Computed values

Within PET-OMat-S (machine-learned potential), B3N2Sb (space group P3m1) is found to have a V/N of 9.9 Å^3/atom.
Pb2BiTaO6 (space group Amm2) was studied in DFT (PBEsol), where its cell length a equals 8.067 Å, its b lattice parameter equals 6.329 Å, its lattice parameter c equals 6.519 Å, its D_calc equals 8.984 g/cm^3, its average distance from each atom to its closest neighbor equals 2.068 Å and its shortest Ta nearest-neighbour distance equals 1.849 Å.